amorphous indium-gallium oxide (1:2 In:Ga), In atom (bonded to 5 O; 3.99 Å from the defect) at interstitial H (charge -1; as a hydroxyl; nearest metals Ga at 2.4 Å, Ga at 2.5 Å, Ga at 2.5 Å, In at 2.9 Å and Ga at 3.2 Å) | LAK on r²SCAN geometries (remark: such values missed their lab check, which had only other elements; a learned potential made the glass; metals trap two of the electrons, and in HSE06 such forms are almost never as stable as charge +1) | indium-115 quadrupolar coupling C_Q -323 MHz
amorphous In-Ga-Zn oxide (In:Ga:Zn = 3:1:1), In atom (bonded to 5 O; 3.37 Å from the defect) at an O vacancy (charge +2; the missing O was bonded to 2 In and 1 Ga; nearest metals Ga at 1.7 Å, In at 2.1 Å, In at 2.3 Å, In at 3.2 Å and Ga at 3.3 Å) | r2SCAN (remark: such values missed their lab check, which had only other elements; a learned potential made the glass) | indium-115 quadrupolar coupling C_Q -183 MHz | EFG tensor asymmetry 0.52
amorphous In-Zn oxide (In:Zn = 2:1), In atom (bonded to 5 O at 2.04 to 2.18 Å), defect-free, quenched sample 4 | LAK on r²SCAN geometries (remark: such values missed their lab check, which had only other elements; a learned potential made the glass) | indium-115 quadrupolar coupling C_Q 279 MHz
amorphous indium-zinc oxide (5:1 In:Zn), In atom (bonded to 5 O at 2.07 to 2.26 Å), defect-free, melt-quenched sample 3 | r²SCAN with semicore states (remark: such values missed their lab check, which had only other elements; a learned potential made the glass) | indium-115 quadrupolar coupling C_Q 198 MHz
amorphous indium-gallium oxide (1:1 In:Ga), In atom (bonded to 6 O; to 5 O without the defect; 3.93 Å from the defect) at an O vacancy (charge +2; the missing O was bonded to 3 In and 1 Ga; nearest metals In at 2.4 Å, In at 2.4 Å, Ga at 2.5 Å, In at 2.6 Å and Ga at 3.1 Å) | HSE06 on r²SCAN geometries (remark: such values missed their lab check, which had only other elements; a learned potential made the glass; includes a lasting rearrangement of the glass) | indium-115 quadrupolar coupling C_Q -294 MHz
amorphous 3:2:1 indium-gallium-zinc oxide, In atom (bonded to 6 O; 3.85 Å from the defect) at an O vacancy holding one H (charge -1; as H on metal; the missing O was bonded to 1 In, 1 Ga and 1 Zn; nearest metals In at 1.9 Å, Ga at 2.0 Å, Zn at 2.4 Å, In at 2.5 Å and Ga at 3.0 Å) | r2SCAN (remark: such values missed their lab check, which had only other elements; a learned potential made the glass; it may ionize in a larger cell; metals trap two of the electrons, and in HSE06 such forms are almost never as stable as charge +1; includes a lasting rearrangement of the glass) | indium-115 quadrupolar coupling C_Q -216 MHz | EFG tensor asymmetry 0.78
amorphous 10:1:1 indium-gallium-zinc oxide, In atom (bonded to 5 O at 2.06 to 2.19 Å), defect-free, melt-quenched sample 6 | r²SCAN with semicore states (remark: such values missed their lab check, which had only other elements; a learned potential made the glass; the sign means little, as η is near 1) | indium-115 quadrupolar coupling C_Q 141 MHz
non-crystalline In2O3, In atom (neighbours O at 2.10, 2.10, 2.31, 2.32 and 2.48 Å; H at 1.85 Å; nearest metal In at 3.25 Å; 1.85 Å from the defect) at an O vacancy holding one H (charge +1; as H on metal; the missing O was bonded to 4 In; nearest metals In at 2.3 Å, In at 2.4 Å, In at 2.5 Å, In at 2.5 Å and In at 3.0 Å) | HSE06 on r²SCAN geometries (remark: such values missed their lab check, which had only other elements; a learned potential made the glass; the sign means little, as η is near 1) | indium-115 quadrupolar coupling C_Q 274 MHz | EFG tensor asymmetry 0.93
amorphous indium-zinc oxide (1:3 In:Zn), In atom (bonded to 5 O at 2.09 to 2.15 Å), defect-free, melt-quenched sample 7 | LAK on r²SCAN geometries (remark: such values missed their lab check, which had only other elements; a learned potential made the glass) | indium-115 quadrupolar coupling C_Q 189 MHz
amorphous 2:1:2 indium-gallium-zinc oxide, In atom (bonded to 4 O; to 5 O without the defect; 2.44 Å from the defect) at an O vacancy (charge +2; the missing O was bonded to 2 In, 1 Ga and 1 Zn; nearest metals Ga at 2.1 Å, Zn at 2.4 Å, In at 2.4 Å, In at 2.7 Å and Ga at 3.0 Å) | r2SCAN (remark: such values missed their lab check, which had only other elements; a learned potential made the glass; includes a lasting rearrangement of the glass) | indium-115 quadrupolar coupling C_Q 230 MHz | EFG tensor asymmetry 0.83
amorphous In-Ga-Zn oxide (In:Ga:Zn = 5:1:6), In atom (bonded to 4 O at 2.02 to 2.15 Å), defect-free, quenched sample 7 | r²SCAN with semicore states (remark: such values missed their lab check, which had only other elements; a learned potential made the glass) | indium-115 quadrupolar coupling C_Q 291 MHz
low-density amorphous InGaZnO4 (4.75 g/cm³), In atom (bonded to 5 O and 1 H; to 6 O without the defect; 1.93 Å from the defect) at an O vacancy holding two H (charge 0; as two H on metals; the missing O was bonded to 1 In and 3 Zn; nearest metals Zn at 1.8 Å, In at 1.9 Å, Zn at 2.0 Å, Zn at 3.2 Å and Zn at 3.2 Å) | HSE06 on r²SCAN geometries (remark: such values missed their lab check, which had only other elements; a learned potential made the glass; includes a lasting rearrangement of the glass) | indium-115 quadrupolar coupling C_Q -123 MHz
amorphous 2:1:3 indium-gallium-zinc oxide, In atom (bonded to 5 O; 3.20 Å from the defect) at an O vacancy holding two H (charge 0; as two H on metals; the missing O was bonded to 1 Ga and 3 Zn; nearest metals Zn at 1.9 Å, Zn at 2.0 Å, Zn at 2.5 Å, Ga at 3.2 Å and Zn at 3.3 Å) | LAK on r²SCAN geometries (remark: such values missed their lab check, which had only other elements; a learned potential made the glass; the sign means little, as η is near 1) | indium-115 quadrupolar coupling C_Q -126 MHz
amorphous In-Ga-Zn oxide (In:Ga:Zn = 1:2:1), In atom (bonded to 4 O; to 5 O without the defect; 2.88 Å from the defect) at an O vacancy holding two H (charge +2; as one H on metal and a hydroxyl; the missing O was bonded to 1 In, 1 Ga and 1 Zn; nearest metals Zn at 1.9 Å, Ga at 2.1 Å, In at 2.9 Å, Ga at 3.3 Å and Ga at 3.3 Å) | HSE06 on r²SCAN geometries (remark: such values missed their lab check, which had only other elements; a learned potential made the glass; the sign means little, as η is near 1) | indium-115 quadrupolar coupling C_Q 209 MHz
amorphous indium-zinc oxide (1:2 In:Zn), In atom (bonded to 6 O; 2.60 Å from the defect) at an O vacancy holding two H (charge +2; as one H on metal and a hydroxyl; the missing O was bonded to 2 In and 2 Zn; nearest metals In at 2.1 Å, Zn at 2.1 Å, Zn at 2.4 Å, In at 2.8 Å and Zn at 3.0 Å) | HSE06 on r²SCAN geometries (remark: such values missed their lab check, which had only other elements; a learned potential made the glass) | indium-115 quadrupolar coupling C_Q -213 MHz
amorphous indium-zinc oxide (1:1 In:Zn), In atom (bonded to 4 O; 3.79 Å from the defect) at an O vacancy holding two H (charge +2; as one H on metal and a hydroxyl; the missing O was bonded to 3 In and 1 Zn; nearest metals Zn at 1.8 Å, In at 2.2 Å, In at 2.3 Å, In at 2.8 Å and In at 3.0 Å) | r2SCAN (remark: such values missed their lab check, which had only other elements; a learned potential made the glass) | indium-115 quadrupolar coupling C_Q 313 MHz | EFG tensor asymmetry 0.26
amorphous indium-gallium oxide (2:1 In:Ga), In atom (bonded to 5 O; to 4 O without the defect; 3.37 Å from the defect) at interstitial H (charge -1; as H on metal; nearest metals In at 1.7 Å, In at 2.7 Å, In at 2.9 Å, In at 3.3 Å and In at 3.4 Å) | r2SCAN (remark: such values missed their lab check, which had only other elements; a learned potential made the glass; usually not the lowest form at this charge; includes a lasting rearrangement of the glass; the sign means little, as η is near 1) | indium-115 quadrupolar coupling C_Q 155 MHz | EFG tensor asymmetry 0.99
amorphous indium-gallium oxide (3:1 In:Ga), In atom (bonded to 6 O at 2.13 to 2.33 Å), defect-free, melt-quenched sample 7 | r²SCAN with semicore states (remark: such values missed their lab check, which had only other elements; a learned potential made the glass; the sign means little, as η is near 1) | indium-115 quadrupolar coupling C_Q 232 MHz
amorphous 1:3:6 indium-gallium-zinc oxide, In atom (bonded to 5 O; to 6 O without the defect; 2.67 Å from the defect) at an O vacancy (charge +2; the missing O was bonded to 3 In and 1 Zn; nearest metals Zn at 2.4 Å, In at 2.4 Å, In at 2.5 Å, In at 2.7 Å and In at 2.9 Å) | LAK on r²SCAN geometries (remark: such values missed their lab check, which had only other elements; a learned potential made the glass; includes a lasting rearrangement of the glass) | indium-115 quadrupolar coupling C_Q 250 MHz
amorphous 4:1:1 indium-gallium-zinc oxide, In atom (bonded to 6 O; 3.28 Å from the defect) at interstitial H (charge +1; as a hydroxyl; nearest metals In at 2.5 Å, In at 2.5 Å, In at 2.8 Å, In at 3.0 Å and In at 3.3 Å) | HSE06 on r²SCAN geometries (remark: such values missed their lab check, which had only other elements; a learned potential made the glass) | indium-115 quadrupolar coupling C_Q -255 MHz